optB88-vdW//r²SCAN+rVV10 predicts that H2 adsorbed on methylated amorphous SiO2 (a model of SiOCH), with 2.8 Si-CH3 and 1.4 OH per nm², carrying the product of O-H* + Mo(NMe2)4 → O-Mo(NMe2)3* + HNMe2 (slab cell with a surface area of 1.45 nm²) (remark: not checked against measurements; a bond of the adsorbed molecule is much longer than in the gas; one patch of a glass that a learned potential made; the slab may have a lower form) has a ΔE_ads for the molecularly adsorbed state (negative = stable) of -0.21 eV.

transition-state theory on r²SCAN+rVV10 gives the reaction MoCl5 → MoCl4* + Cl* on hydroxylated monoclinic HfO2(-111) surface with 2.3 terminal and 2.3 bridging OH groups per nm² (at a gas pressure of 10 Pa, in a 1.31 nm² simulation cell) (remark: this method missed its lab check on sticking probabilities; a higher saddle may lie on the way; an unconfirmed saddle; from a constrained structure, not a true saddle; includes a rearrangement of the surface; other bonds change too; the saddle covers only part of the step; the saddle may be that of another motion) a kB T² d ln k/dT for the reaction from the adsorbed state at 250 °C of 0.25 eV, a log10 A (s⁻¹), reaction from the adsorbed state, 250 °C of 12.7, a base-10 logarithm of the unimolecular rate constant from the adsorbed state in s⁻¹ at 250 °C of 10.2 and a log10(r_fwd / s⁻¹) per site at 250 °C, reverse reaction neglected of 4.1.

transition-state theory on rev-vdW-DF2//r²SCAN+rVV10 gives the reaction [C8H17S]* + Ru(tmm)(CO)3 → [C8H17S]Ru(tmm)(CO)2* + CO (Ru(tmm)(CO)3 = tricarbonyl(trimethylenemethane)ruthenium) at a full inhibitor layer of 1-octanethiol (bound by OctSH → C8H17S* + ½ H2; 5.7 per nm²), less one molecule per cell, on Ru(0001) (clean surface) (at a gas pressure of 10 Pa, in a 1.57 nm² simulation cell) (remark: not checked against measurements; from a constrained structure, not a true saddle; the reference layer relaxed to a lower form; the top may be a constrained point on the way into the layer; with estimated vibrations) a base-10 logarithm of the unimolecular rate constant from the adsorbed state in s⁻¹ at 250 °C of -1.4.

optB88-vdW//r²SCAN+rVV10 predicts that the reaction Mo(CO)6 → Mo(CO)5* + CO* at a full inhibitor layer of ethanol (bound by EtOH → C2H5O* + ½ H2; 6.7 per nm²) on clean (100)-oriented TiN surface (slab cell with a surface area of 1.78 nm²) (remark: not checked against measurements; from a constrained structure, not a true saddle) has a transition-state energy relative to the separated reactants of 1.45 eV and a change in transition-state energy on inhibition, inhibited minus uninhibited, most favourable site on each surface of 2.27 eV.

transition-state theory on r²SCAN+rVV10 gives the reaction Ru(EtCp)2 → C14H17Ru* + H* (by C-H scission, with the H going to the surface's O; Ru(EtCp)2 = bis(ethylcyclopentadienyl)ruthenium) on W(110), with half a layer of O in threefold hollows (2×1) (1.13 nm² cell, gas at 10 Pa) (remark: this method missed its lab check on sticking probabilities; with estimated vibrations) a log10 A (s⁻¹), reaction from the adsorbed state, 250 °C of 12.4 and a base-10 logarithm of the unimolecular rate constant from the adsorbed state in s⁻¹ at 250 °C of 9.0.

rev-vdW-DF2//r²SCAN+rVV10 gives the reaction SiH3(NSi2H6) → SiH3* + NSi2H6* at a full inhibitor layer of aniline (bound by aniline → C6H6N* + ½ H2; 5.4 per nm²) on Cu(111) (clean surface) (slab cell with a surface area of 1.48 nm²) (remark: not checked against measurements; the top may be a constrained point on the way into the layer) a transition-state energy relative to the separated reactants of 4.91 eV and a change in transition-state energy on inhibition, inhibited minus uninhibited, most favourable site on each surface of 4.65 eV.